Simulation summary

magnesium tin oxide MgSnO2 in P4mm, tetragonal
functional: MACE-MPA-0+D3(BJ) (machine-learned potential)
energy relative to the ordered Imma structure: 35.20 meV per atom